First-principles data

When an O vacancy defect next to F on the O site in rutile (titania) (charge +3) is calculated with r2SCAN meta-GGA (remark: such values missed their lab check, which had only other elements), the initial-state Ti 2p core-level binding energy shift relative to the pristine crystal for an atom 1.7 Å from the defect center is -0.33 eV, the initial-state Ti 2p core-level binding energy shift relative to the pristine crystal for an atom 2.6 Å from the defect center is -0.09 eV, the initial-state Ti 2p core-level binding energy shift relative to the pristine crystal for an atom 2.7 Å from the defect center is -0.30 eV, the initial-state Ti 2p core-level binding energy shift relative to the pristine crystal for an atom 3.1 Å from the defect center is -0.45 eV and the initial-state Ti 2p core-level binding energy shift relative to the pristine crystal for an atom 3.4 Å from the defect center is -0.08 eV.